Simulation summary

* Cu2CrGaO4 (C2/m): r²SCAN K0 175 GPa
* ordered Hf0.5Ti0.5Ge2 (Amm2): PET-OMat-S (machine-learned potential) K0 105 GPa
* MgNiP (P4/nmm): PET-OMAD-S (machine-learned potential) K0 106 GPa
* Ge3Si11 (I-4m2): PBEsol K0 88 GPa
* ordered AlSe0.25S0.75 (Cm): HSE06+D3(BJ) K0 39 GPa
* LaRhAu2 (I4/mmm): vdW-DF-C09 K0 143 GPa
* ordered BaSe0.8Te0.2 (Immm): PBEsol K0 38 GPa
* TaMo2S2Se4 (P3m1): rVV10 K0 46 GPa
* SrMgZrPt2 (I-4m2): vdW-DF2 K0 66 GPa
* MoAuAl (I4mm): PBEsol K0 189 GPa
* SrAlB2O6 (R-3): PBEsol K0 105 GPa
* Hf3SSeTe4 (P3m1): r²SCAN+rVV10 K0 30 GPa